Simulation summary

Crystal  System  Method  Remark  Electronic energy of the singlet relative to the triplet [eV]
gaseous MoCl5(thf)⁻  triplet, anion of: pentachloro(tetrahydrofuran)molybdenum  ωB97M-V//ωB97X-D3(BJ)  the singlet is spin-contaminated, so the true gap is probably about twice this  0.35